According to r2SCAN + SOC, GeP2S6 (R3) has a valence-band spin-splitting energy of 8 meV and a spin splitting ΔCB of 0.00 meV. According to r2SCAN + SOC, Cu2HgSiTe2Se2 (C2) has a valence-band spin-splitting energy of 8 meV, a coefficient α of the SOC-induced valence-band spin splitting of 0.77 eV Å, a spin splitting ΔCB of 0.00 meV and a spin-splitting strength α in the conduction band of 0.25 eV Å. At the r2SCAN + SOC level, Rb2CuAlP2 (Ibam) shows a valence-band spin-splitting energy of 0.00 meV, a coefficient α of the SOC-induced valence-band spin splitting of 0.00 eV Å, a spin splitting ΔCB of 0.00 meV and a spin-splitting strength α in the conduction band of 0.00 eV Å. According to r2SCAN + SOC, C10H12BrNO3 (P2_1) has a valence-band spin-splitting energy of 30 meV and a spin splitting ΔCB of 0.00 meV. According to r2SCAN + SOC, FrNi2Se3 (R-3m) has a valence-band spin-splitting energy of 0.00 meV, a coefficient α of the SOC-induced valence-band spin splitting of 0.00 eV Å, a spin splitting ΔCB of 0.00 meV and a spin-splitting strength α in the conduction band of 0.00 eV Å. According to r2SCAN + SOC, AsO2 (Pnma) has a valence-band spin-splitting energy of 0.00 meV, a coefficient α of the SOC-induced valence-band spin splitting of 0.00 eV Å, a spin splitting ΔCB of 0.00 meV and a spin-splitting strength α in the conduction band of 0.00 eV Å. According to r2SCAN + SOC, C4H12N18O4Zn (P2_1/c) has a valence-band spin-splitting energy of 0.00 meV, a coefficient α of the SOC-induced valence-band spin splitting of 0.00 eV Å, a spin splitting ΔCB of 0.00 meV and a spin-splitting strength α in the conduction band of 0.00 eV Å. According to r2SCAN + SOC, C12H8Br2N2O2 (P21/c) has a valence-band spin-splitting energy of 0.00 meV, a coefficient α of the SOC-induced valence-band spin splitting of 0.00 eV Å, a spin splitting ΔCB of 0.00 meV and a spin-splitting strength α in the conduction band of 0.00 eV Å. According to r2SCAN + SOC, BaCdGa4O8 (Imm2) has a valence-band spin-splitting energy of 2 meV and a spin splitting ΔCB of 0.00 meV. At the r2SCAN + SOC level, apatite-type Ca5V3O12Cl shows a valence-band spin-splitting energy of 0.00 meV, a coefficient α of the SOC-induced valence-band spin splitting of 0.00 eV Å, a spin splitting ΔCB of 0.00 meV and a spin-splitting strength α in the conduction band of 0.00 eV Å. At the r2SCAN + SOC level, C13H4F5N (P-1) shows a valence-band spin-splitting energy of 0.00 meV, a coefficient α of the SOC-induced valence-band spin splitting of 0.00 eV Å, a spin splitting ΔCB of 0.00 meV and a spin-splitting strength α in the conduction band of 0.00 eV Å. At the r2SCAN + SOC level, RbCaPSe4 (P2_1/m) shows a valence-band spin-splitting energy of 0.00 meV, a coefficient α of the SOC-induced valence-band spin splitting of 0.00 eV Å, a spin splitting ΔCB of 0.00 meV and a spin-splitting strength α in the conduction band of 0.00 eV Å. According to r2SCAN + SOC, CsTlWS4 (P2_1/m) has a valence-band spin-splitting energy of 0.00 meV, a coefficient α of the SOC-induced valence-band spin splitting of 0.00 eV Å, a spin splitting ΔCB of 0.00 meV and a spin-splitting strength α in the conduction band of 0.00 eV Å. According to r2SCAN + SOC, YbBr2 (Pbcn) has a valence-band spin-splitting energy of 0.00 meV, a coefficient α of the SOC-induced valence-band spin splitting of 0.00 eV Å, a spin splitting ΔCB of 0.00 meV and a spin-splitting strength α in the conduction band of 0.00 eV Å. At the r2SCAN + SOC level, C18H30O24Zn3 (C2) shows a valence-band spin-splitting energy of 1 meV and a spin splitting ΔCB of 0.00 meV. According to r2SCAN + SOC, C11H16ClN5O2 (Cc) has a valence-band spin-splitting energy of 0.00 meV and a spin splitting ΔCB of 1 meV. At the r2SCAN + SOC level, Li4Zn(PO4)2 (P2_1/c) shows a valence-band spin-splitting energy of 0.00 meV, a coefficient α of the SOC-induced valence-band spin splitting of 0.00 eV Å, a spin splitting ΔCB of 0.00 meV and a spin-splitting strength α in the conduction band of 0.00 eV Å. At the r2SCAN + SOC level, Cs2CeCu2Se4 (C2/m) shows a valence-band spin-splitting energy of 0.00 meV, a coefficient α of the SOC-induced valence-band spin splitting of 0.00 eV Å, a spin splitting ΔCB of 0.00 meV and a spin-splitting strength α in the conduction band of 0.00 eV Å. According to r2SCAN + SOC, Al2GeTe4 (I-4) has a valence-band spin-splitting energy of 11 meV, a coefficient α of the SOC-induced valence-band spin splitting of 0.28 eV Å, a spin splitting ΔCB of 0.00 meV and a spin-splitting strength α in the conduction band of 0.15 eV Å. At the r2SCAN + SOC level, AlAsO4 (I-4) shows a valence-band spin-splitting energy of 0.00 meV and a spin splitting ΔCB of 0.00 meV. According to r2SCAN + SOC, LaTaN2S (P4mm) has a valence-band spin-splitting energy of 0.00 meV, a spin splitting ΔCB of 84 meV and a spin-splitting strength α in the conduction band of 0.46 eV Å. According to r2SCAN + SOC, sibirskite (CaBO2(OH)) has a valence-band spin-splitting energy of 0.00 meV, a coefficient α of the SOC-induced valence-band spin splitting of 0.00 eV Å, a spin splitting ΔCB of 0.00 meV and a spin-splitting strength α in the conduction band of 0.00 eV Å. At the r2SCAN + SOC level, Rb2GeAs2Se6 (P-3) shows a valence-band spin-splitting energy of 0.00 meV, a coefficient α of the SOC-induced valence-band spin splitting of 0.00 eV Å, a spin splitting ΔCB of 0.00 meV and a spin-splitting strength α in the conduction band of 0.00 eV Å. According to r2SCAN + SOC, RbS2 (I-42d) has a valence-band spin-splitting energy of 0.00 meV and a spin splitting ΔCB of 0.00 meV. According to r2SCAN + SOC, BaCa2SbAs (P4mm) has a valence-band spin-splitting energy of 12 meV, a coefficient α of the SOC-induced valence-band spin splitting of 0.16 eV Å and a spin splitting ΔCB of 0.00 meV. According to r2SCAN + SOC, Y2PoO2 (I4/mmm) has a valence-band spin-splitting energy of 0.00 meV, a coefficient α of the SOC-induced valence-band spin splitting of 0.00 eV Å, a spin splitting ΔCB of 0.00 meV and a spin-splitting strength α in the conduction band of 0.00 eV Å. According to r2SCAN + SOC, β-Zn2(SeO3)Cl2 has a valence-band spin-splitting energy of 0.00 meV, a coefficient α of the SOC-induced valence-band spin splitting of 0.00 eV Å, a spin splitting ΔCB of 0.00 meV and a spin-splitting strength α in the conduction band of 0.00 eV Å. At the r2SCAN + SOC level, C3H9Cl2N5 (P-1) shows a valence-band spin-splitting energy of 0.00 meV, a coefficient α of the SOC-induced valence-band spin splitting of 0.00 eV Å, a spin splitting ΔCB of 0.00 meV and a spin-splitting strength α in the conduction band of 0.00 eV Å. According to r2SCAN + SOC, K4Ti3S14 (C2/c) has a valence-band spin-splitting energy of 0.00 meV, a coefficient α of the SOC-induced valence-band spin splitting of 0.00 eV Å, a spin splitting ΔCB of 0.00 meV and a spin-splitting strength α in the conduction band of 0.00 eV Å. At the r2SCAN + SOC level, K2LiMgCl5 (Cmc2_1) shows a valence-band spin-splitting energy of 0.00 meV and a spin splitting ΔCB of 0.00 meV. According to r2SCAN + SOC, AcH2Br (P-3m1) has a valence-band spin-splitting energy of 0.00 meV, a coefficient α of the SOC-induced valence-band spin splitting of 0.00 eV Å, a spin splitting ΔCB of 0.00 meV and a spin-splitting strength α in the conduction band of 0.00 eV Å. According to r2SCAN + SOC, Sr5Mo2N7 (P-1) has a valence-band spin-splitting energy of 0.00 meV, a coefficient α of the SOC-induced valence-band spin splitting of 0.00 eV Å, a spin splitting ΔCB of 0.00 meV and a spin-splitting strength α in the conduction band of 0.00 eV Å.